Calculated properties

[r2SCAN + Boltzmann transport with a constant mean free path] Ga13Nb5 (Cmmm, #65), DFT-r2SCAN optimised structure, c0 < a0 < b0 (remark: this method missed its lab check; so anisotropic that a polycrystal's value can lie far from the mean): nH(295 K) from the magnitude of the mean Hall coefficient = 0.785 ×10²² cm⁻³, Hall-effect mobility at 295 K per nm of carrier mean free path = 2.84 cm²/(V s)